Simulation summary

With DFT (PBEsol), we obtain for Al$_\text{Cu}$ (q = 0) (next to 3 Ag and 9 Cu) in trigonal Al$_{3}$Cu$_{2}$Ag$_{3}$ (P3m1, No. 156) (32-site supercell, all Δμ = 0 relative to the elemental phases) a formation energy of -0.9 eV.